Computed values

When Zn4Te3Se (space group P-43m) is calculated with r2SCAN, the formation energy per atom is -0.62 eV/atom.

We ran r2SCAN on La2NiBi4 (space group P-4m2) and found that its formation energy per atom is -0.74 eV/atom.

We ran r2SCANh on Ba2PO3N (space group Pnma) and found that its formation energy per atom is -2.63 eV/atom.

When Sc2TeO6 (space group P4_2/mnm) is calculated with r2SCAN, the formation energy per atom is -2.69 eV/atom.

When PdTe4 (space group C2/m) is calculated with rev-vdW-DF2, the formation energy per atom is -0.06 eV/atom.

We ran r2SCAN on YCu6Al6 (space group Immm) and found that its formation energy per atom is -0.39 eV/atom.

We ran r2SCAN+rVV10 on La4TeS3 (space group P6_3/mmc) and found that its formation energy per atom is -2.30 eV/atom.

We ran r2SCAN+rVV10 on Zn2TeS (space group Cm) and found that its formation energy per atom is -0.71 eV/atom.

We ran r2SCAN+rVV10 on SrSi2B2O8 (space group P-1) and found that its formation energy per atom is -2.90 eV/atom.

When CaLaN4 (space group C2) is calculated with r2SCAN, the formation energy per atom is -0.82 eV/atom.

When AgCdInS3 (space group Cc) is calculated with r2SCAN+rVV10, the formation energy per atom is -0.62 eV/atom.

When Mg2Cd2TeSe3 (space group C2) is calculated with r2SCAN+rVV10, the formation energy per atom is -1.00 eV/atom.

We ran r2SCAN on MgSb4O8 (space group P1) and found that its formation energy per atom is -1.54 eV/atom.

When MgMn8Si10O30 (space group P1) is calculated with r2SCAN+U, the formation energy per atom is -2.72 eV/atom.

When Ba2ZnGe2S7 (space group P-42_1m) is calculated with r2SCAN+rVV10, the formation energy per atom is -1.26 eV/atom.

When InSe3 (space group P1) is calculated with r2SCAN, the formation energy per atom is -0.38 eV/atom.

When BaTiGeSi2O9 (space group Ama2) is calculated with r2SCAN, the formation energy per atom is -2.93 eV/atom.

We ran r2SCAN+rVV10 on Y3Cu9Al2 (space group Immm) and found that its formation energy per atom is -0.27 eV/atom.

We ran r2SCAN on wurtzite MgSe and found that its formation energy per atom is -1.48 eV/atom. In experiments on MgSe (phase not stated), the formation enthalpy is -272.9 kJ/mol.

When MgCd7Ga8P8S8 (space group P1) is calculated with r2SCANh, the formation energy per atom is -0.70 eV/atom.

When PbFCl-type BiOBr is calculated with HSE06+D3, the formation energy per atom is -1.17 eV/atom. When it is measured, the formation enthalpy is -297 kJ/mol.

When dolomite CaMg(CO3)2 is calculated with r2SCAN, the formation energy per atom is -2.33 eV/atom. When it is measured, the formation enthalpy is -2326.3 kJ/mol (dolomite, 298 K).

We ran r2SCAN+rVV10 on BaLaPd2Sb2 (space group P-3m1) and found that its formation energy per atom is -1.16 eV/atom.

We ran r2SCAN on WMn2B4 (space group Immm) and found that its formation energy per atom is -0.39 eV/atom.

When ScCu2Si2 (space group I4/mmm) is calculated with r2SCAN, the formation energy per atom is -0.53 eV/atom.

We ran r2SCAN on Ta2BS (space group P6_3/mmc) and found that its formation energy per atom is -0.95 eV/atom.

When Cu4Al3Sb(SO4)8 (space group C2/m) is calculated with r2SCANh, the formation energy per atom is -1.58 eV/atom.

We ran HSE06 on ZnGeTeO6 (space group P312) and found that its formation energy per atom is -1.31 eV/atom.

When ZrMoO4 (space group I41/amd) is calculated with HSEsol, the formation energy per atom is -2.76 eV/atom.

When Tl2HgTe2 (space group Pbam) is calculated with r2SCAN+rVV10, the formation energy per atom is -0.22 eV/atom.

We ran HSE06 on NaCr3O8 (space group C2/m) and found that its formation energy per atom is -1.72 eV/atom.

We ran r2SCAN on Gd5Si2BO13 (space group Pm) and found that its formation energy per atom is -3.50 eV/atom.